[HSE] SnSi7C8 (C2), neutral C-on-Si antisite (site 2 of 4), 48-atom cell: mean outward NN displacement Δr around the defect = -0.225 Å, displacement d_max of the most displaced host atom = 0.233 Å
[MS1] BaTiNiAs2 (I-4m2), neutral Ni-on-Ti antisite, 25-atom cell (remark: doubtful: the moment doesn't fit the electron count, so bands are partly filled on this k-mesh): net spin magnetic moment per cell = 2.962 μ_B, highest spin moment of any atom = 0.619 μ_B
[r²SCAN] La4GeBiTe2 (P2/m), hafnium substituting for lanthanum (next to 1 Bi, 2 Ge and 3 Te), 1 in 16: DOS near E_F (about ±0.4 eV) = 0.373 states/eV per atom
[r2SCAN+SOC] Hf12In3Ga (P4/mmm): DOS near E_F (about ±0.4 eV) = 0.803 states/eV per atom
[GGA-PBEsol] MnPd12Sb3 (P4/mmm), neutral vacant palladium site (site 4 of 5), 32-atom cell: mean outward NN displacement Δr around the defect = -0.052 Å, displacement d_max of the most displaced host atom = 0.200 Å
[r²SCAN] La5AgZn4 (P4/mmm), (110)-oriented surface, 5.3 Å film: average nearest-neighbor distance = 3.048 Å, distance between the top and bottom atomic planes of the slab = 3.087 Å, smallest interatomic separation = 3.039 Å
[HSE] SrCu2Sn (P63/mmc), (10-10)-oriented surface, 7.6 Å film: WF = 3.27 eV
[MACE-MPA-0 (machine-learned potential)] Zn7S3Te2Se2 (Imm2): K_0 = 52 GPa
[LAK] In2Ga3As3Sb2 (Cm), neutral gallium on the indium site, 30-atom cell: calculated HOMO-LUMO gap = 0.135 eV
[PBEsol+SOC] CdIn2O4 (I41/amd), silicon substituting for oxygen, 1 in 16 (remark: doubtful: the moment doesn't fit the electron count, so bands are partly filled on this k-mesh): net spin magnetic moment per cell = 0.554 μ_B, highest spin moment of any atom = 0.109 μ_B, magnitude of the largest atomic orbital magnetic moment = 0.003 μ_B
[r2SCAN+SOC] LaPtBi (P63mc), (11-20) surface, 4.7 Å film (remark: doubtful: it includes the strain energy of another functional's geometry): surface energy per unit area = 0.74 J/m2
[r2SCAN+rVV10] alpha-GeTe, iron substituting for germanium, 3.7% Fe (remark: doubtful: the moment doesn't fit the electron count, so bands are partly filled on this k-mesh): net spin magnetic moment per cell = 3.734 μ_B, highest spin moment of any atom = 3.307 μ_B
[revTPSS] GaAl6N7 (Imm2), carbon substituting for nitrogen (site 1 of 4), 7.14% C: net spin magnetic moment per cell = 1 μ_B, highest spin moment of any atom = 0.312 μ_B
[HSE] Co2Si3 (P-3m1): DOS near E_F (about ±0.2 eV) = 0.216 states/eV per atom
[PET-MAD-S 1.6 (machine-learned potential)] Cd2SeTe (Cm), neutral vacant tellurium site (site 2 of 2), 32-atom cell, from the pure elements: formation energy E_f = 2.58 eV
[PET-OMAD-S+D3(BJ) (machine-learned potential)] Mg3CdSeTe3 (Amm2): K_0 = 42 GPa